Within DFT-PBEsol, W4V2CN5 (P3m1, No. 156) is found to have a ρ(300 K) of 30 uOhm cm.
Within LAK, dhcp palladium (uniaxially strained by +0.8% along [11-20]) is found to have a N(E) within ~0.2 eV of E_F of 2.299 states/eV per atom, a mean Fermi velocity ⟨v_F⟩ of 2.136 10⁵ m/s, an E(ε) − E(0) of 0.219 meV per atom and a tension-positive uniaxial stress of 0.316 GPa.
Within DFT (r2SCAN), Na2Ca2SbBi (P4mm, No. 99) is found to have a lowest zone-center optical phonon frequency (negative if imaginary) of -42.50 1/cm, a direction-averaged optical dielectric constant of 6.814 and a mean long-wavelength refractive index of 2.610.
Within DFT (LDA), SrLaAgSe3 (Cmcm) is found to have a theoretical E_g^dir of 1.706 eV.
Within hybrid DFT (HSE06), LaNiGe (P4/nmm) (on the lattice of LaRuGe) is found to have a theoretical electronic band gap of 0.0 eV.
Li7TaO6 (R3, No. 146) (under biaxial strain of +2.4% in the (0001) plane, other dimensions fixed) was studied in DFT (r2SCAN), where its E(ε) − E(0) equals 7.224 meV per atom and its mean in-plane stress σ_∥ (positive = tensile) equals 4.970 GPa.
Within hybrid DFT (HSE06), BaCdO2 (P3121) is found to have an electron effective mass of 0.41 m₀.
Within B3PW91, Al3NP2 (C222) is found to have a theoretical E_g^dir of 1.516 eV.
Mg3BeS2Se2 (R3m) was studied in DFT (LDA), where its static ε_r equals 8.
Mg2ZrO4 (C2/m, No. 12) was studied in LDA+U, where its theoretical electronic band gap equals 3.9 eV.
Within DFT-PBEsol, thortveitite-type scandium pyrogermanate (C2/m, No. 12) is found to have a formation energy from the elements of -2.6 eV per atom.
ordered Sc0.5In0.5N (I4_1/amd, No. 141) was studied in PET-OMAD-S (machine-learned potential) (remark: without LO-TO splitting), where its top zone-centre optical mode equals 511 1/cm.
CaFe2HfO6 (R3) was studied in r²SCAN+rVV10 (remark: not the ground state), where its highest spin moment of any atom equals 4.035 μB.
Within r²SCAN+SOC, Nb2GaP (R-3m, No. 166) (at the lattice parameters of Zr2GaP) is found to have a N(E) within ~0.2 eV of E_F of 0.668 states/eV per atom and a mean Fermi velocity ⟨v_F⟩ of 3.716 10⁵ m/s.
Mg2TaCu (I4/mmm, No. 139) was studied in DFT-PBEsol, where its ρ(300 K) equals 31 uOhm cm.
Ag3BiSe4 (I-42m, No. 121) was studied in DFT-PBEsol, where its bulk elastic modulus equals 55 GPa.